DFT results

- O diffusion along the Σ3(112)[11̄0] symmetric tilt GB in bcc Ta: DFT-PBEsol (remark: the same calculation in r2SCAN missed its lab check) energy of substitutional O relative to the lowest-energy O configuration there 2.21 eV, excess energy of O on an interstitial site over the most favorable O configuration there 0.00 eV
- O diffusion along the coincidence interface of W(001) with TiN(001), coincidence-site match of 8:9 surface cells, θ = 45°, TiN strain -0.2%, -0.2%: DFT (r2SCAN) (remark: this method missed its lab check; an idealized interface) energy of substitutional O relative to the lowest-energy O configuration there 0.55 eV, excess energy of O on an interstitial site over the most favorable O configuration there 0.00 eV